Simulation summary

[DFT (r2SCAN)] Cu13As2 (P-1): average Bader charge of Cu = 0.06 e, average Bader charge of As = -0.39 e